[PBE] La3LuZr4O14 (R-3m) (remark: doubtful: it includes the strain energy of another functional's geometry): mixing energy relative to La2Zr2O7 and Lu2Zr2O7 in the Fd-3m structure = 4.592 meV atom⁻¹